DFT results

| compound | symmetry | functional | result |
|---|---|---|---|
| RuPt₈(0001) surface | No. 162 | RPBE | H adsorption energy (RPBE) -0.21 eV; O adsorption energy (RPBE) 1.74 eV; RPBE adsorption energy difference E_ads(H) − E_ads(O) -1.95 eV |
| CaLaAlSiTe₂ | No. 166 | r2SCAN+rVV10 | theoretical lowest direct bandgap 0.48 eV |
| YHf2Zr10C8O8 | C2/m | r²SCAN | atomic volume 14 Å³/atom |
| Sb₂Te₃ | No. 62 | r2SCAN+rVV10 | theoretical lowest direct bandgap 0.72 eV |
| K2Cd3Te4 | Pm | r2SCAN+rVV10 | shear modulus μ 9 GPa; Young modulus 24 GPa |
| garnet Tm₃Fe₅O₁₂ | - | r2SCAN+U+rVV10 | K_0 178 GPa |
| SmAu₂Si₂ | No. 139 | r²SCAN | atomic volume 19 Å³/atom |
| BaSr(O2)2 | C2/m | HSE | theoretical lowest direct bandgap 4.71 eV |